HSE06-D3(BJ)//r2SCAN+rVV10 predicts that the reaction N-SiH2(SiH3)* + NH3 → N-SiH2(NH2)* + SiH4 (co-reactant's ligand exchange; following N-H* + Si3H8 → N-SiH2(SiH3)* + SiH4; the grafted Si is bonded to one NH of the surface) on (0001) surface of β-Si3N4 covered with NH2 (6.0 nm⁻²) and NH (6.0 nm⁻²) (simulation box cross-sectional area: 1.50 nm2) has a calculated HOMO–LUMO gap of the thin slab before reaction (including surface states) of 4.37 eV, a highest occupied level of the slab relative to the vacuum level before the reaction of -5.21 eV, an energy of the slab's lowest unoccupied state relative to the vacuum level before reaction of -0.85 eV, a calculated electronic gap of the thin slab model with its surface states in the TS structure of 3.35 eV, a calculated band gap of the thin slab after the reaction step (surface states included, any gas-phase product removed) of 4.33 eV and a vacuum-referenced highest occupied level of the reacted slab once any volatile product has desorbed of -5.13 eV.